DFT results

Within r2SCAN, tetragonal IrOsGd2P2O2 [P-4m2] is found to have an occupation n_5d per Ir atom of 7.8, a centre of gravity of the occupied Ir 5d states with respect to the Fermi energy of -4.10 eV, an occupation n_3p per P atom of 3.4, a centre of gravity of the occupied P 3p states with respect to the Fermi energy of -5.23 eV, an occupation n_2p per O atom of 4.8 and a centre of gravity of the occupied O 2p states with respect to the Fermi energy of -4.64 eV.

Within r2SCAN, CaCuAu [C2/m] is found to have an occupation n_3d per Cu atom of 9.9, a centre of gravity of the occupied Cu 3d states with respect to the Fermi energy of -2.69 eV, an occupation n_5d per Au atom of 9.8 and a centre of gravity of the occupied Au 5d states with respect to the Fermi energy of -4.89 eV.